## NbCo2Pt in P4/mmm, neutral Nb-on-Pt antisite, 32-atom cell
DFT-r2SCAN results
average outward breathing displacement of the defect's nearest neighbours: 0.024 Å
largest displacement of a host atom: 0.043 Å

## HfPt3Se5Te3 in P3m1, No. 156, Va_Se^{0} (site 2 of 5), 36 atoms per supercell
r2SCAN+D3(BJ) results
average outward breathing displacement of the defect's nearest neighbours: 0.010 Å
largest displacement of a host atom: 0.137 Å

## Ag4La3Mg in P4/mmm, No. 123, Va_Ag^{0} (13-fold site), 32 atoms per supercell
DFT-r2SCAN results
average outward breathing displacement of the defect's nearest neighbours: 0.016 Å
largest displacement of a host atom: 0.164 Å

## AlC4Ta2Ti in P2/m, No. 10, Ta_Ti^{0}, 32 atoms per supercell
DFT-r2SCAN results
average outward breathing displacement of the defect's nearest neighbours: 0.009 Å
largest displacement of a host atom: 0.025 Å

## ordered In0.25Al0.75P0.75As0.25 in R3m, No. 160, Va_In^{0}, 32 atoms per supercell
DFT-r2SCAN results
average outward breathing displacement of the defect's nearest neighbours: -0.143 Å
largest displacement of a host atom: 0.242 Å

## As2Ga3Sb in P-4m2, No. 115, Sb_As^{0} (site 3 of 3), 24 atoms per supercell
DFT-r2SCAN results
average outward breathing displacement of the defect's nearest neighbours: 0.120 Å
largest displacement of a host atom: 0.122 Å

## ordered InGaS0.5Te2.5 in Cm, No. 8, S_Te^{0} (next to 1 Ga and 2 In), 30 atoms per supercell
DFT-r2SCAN results
average outward breathing displacement of the defect's nearest neighbours: -0.131 Å
largest displacement of a host atom: 0.187 Å

## Ba5Ca in P4/mmm, No. 123, Va_Ba^{0} (next to 8 Ba), 24 atoms per supercell
DFT-r2SCAN results
average outward breathing displacement of the defect's nearest neighbours: -0.122 Å
largest displacement of a host atom: 0.166 Å

## RbAgO2 in Pmmm, neutral O vacancy, 32-atom cell
DFT-r2SCAN results
average outward breathing displacement of the defect's nearest neighbours: 0.001 Å
largest displacement of a host atom: 0.100 Å

## CuIn5Y in P4/mmm, No. 123, Cu_In^{0} (12-fold site), 28 atoms per supercell
DFT-r2SCAN results
average outward breathing displacement of the defect's nearest neighbours: -0.087 Å
largest displacement of a host atom: 0.149 Å

## Si11Sn in Pm, No. 6, Va_Si^{0} (site 8 of 11), 24 atoms per supercell
DFT-PBEsol results
average outward breathing displacement of the defect's nearest neighbours: -0.096 Å
largest displacement of a host atom: 0.321 Å

## Br4RbSTa in C2, No. 5, Va_Br^{0} (3-fold site), 28 atoms per supercell
r2SCAN+D3(BJ) results
average outward breathing displacement of the defect's nearest neighbours: 0.197 Å
largest displacement of a host atom: 0.466 Å

## GaLa2Rh3Si4 in P-4m2, No. 115, Va_Rh^{0} (5-fold site), 30 atoms per supercell
DFT-r2SCAN results
average outward breathing displacement of the defect's nearest neighbours: -0.047 Å
largest displacement of a host atom: 0.406 Å

## SrMg5In2 in Immm, neutral In-on-Mg antisite (9-fold site), 24-atom cell
DFT-r2SCAN results
average outward breathing displacement of the defect's nearest neighbours: 0.002 Å
largest displacement of a host atom: 0.042 Å

## B2FeNi3 in C2, No. 5, Va_Ni^{0} (next to 4 B, 4 Fe and 7 Ni), 36 atoms per supercell
DFT-PBEsol results
average outward breathing displacement of the defect's nearest neighbours: -0.043 Å
largest displacement of a host atom: 0.256 Å

## As2Ga6P3Sb in Pm, No. 6, Sb_As^{0} (site 1 of 2), 24 atoms per supercell
DFT-r2SCAN results
average outward breathing displacement of the defect's nearest neighbours: 0.126 Å
largest displacement of a host atom: 0.146 Å